Simulation summary

ordered InSb0.5As0.5 (#115), substitutional Al impurity at the In site (Al_In), 1/16 substitution | PET-OMAD-S (machine-learned potential) | substitution energy E_sub -0.21 eV
AlAgCoTi (#99), substitutional Zr impurity at the Ti site (Zr_Ti), (001)-oriented, in-plane biaxial strain of -3.6%, 1 of 8 sites doped | PET-OMat-S (machine-learned potential) | substitution energy E_sub 0.29 eV
Pb3S2Se (#164), substitutional In impurity at the Pb site (In_Pb) (next to 6 S), 1/12 substitution | DFT (LDA) (remark: doubtful: it includes the strain energy of another functional's geometry) | substitution energy E_sub 0.44 eV
Ga3AlP4 (Amm2), In substituting for Ga (site 2 of 2), 1 in 12 | r²SCAN+D3(BJ) (remark: doubtful: it includes the strain energy of another functional's geometry) | substitution energy E_sub 0.42 eV
HfZr2Se6 (P-1), Ta substituting for Hf, 1 in 4 | PET-MAD-S 1.6+D3(BJ) (machine-learned potential) | substitution energy E_sub 1.96 eV
ordered Hg0.5Zn0.5S (#156), substitutional Ga impurity at the Zn site (Ga_Zn), 1/9 substitution | BLYP+D3 (remark: doubtful: it includes the strain energy of another functional's geometry) | substitution energy E_sub 0.59 eV
PtBaSi3 (#107), substitutional Rb impurity at the Ba site (Rb_Ba), 1/5 substitution | DFT-r2SCAN | substitution energy E_sub 2.30 eV
stishovite (SiO2) (P42/mnm), Bi substituting for Si, 1 in 8 | SevenNet-l3i5 (machine-learned potential) | substitution energy E_sub 8.59 eV